Crystal & Space group & Theory & Cell volume per atom [Å³ per atom] \\
\hline
tetragonal La₃Cr₂N₆ & I4/mmm, no. 139 & r²SCAN & 13.5 \\
tetragonal Tl₂SnSb & P4/nmm, no. 129 & r²SCAN & 30.0 \\